Calculations on tetragonal C$_{2}$NbTa [P4/mmm, #123] with revPBE yield a density of states N(E) averaged over approximately E$_{F}$ ± 0.4 eV of 0.341 states/eV per atom.